Simulation summary

- WMoS$_{3}$Se, isolated sheet: HSE06 (remark: without LO-TO splitting) highest phonon wavenumber at q = 0 (without LO–TO splitting) 461 cm⁻¹
- Ti6Ga2Se (Fm-3m): MACE-MPA-0 (machine-learned potential) (remark: without LO-TO splitting) highest phonon wavenumber at q = 0 (without LO–TO splitting) 367 cm⁻¹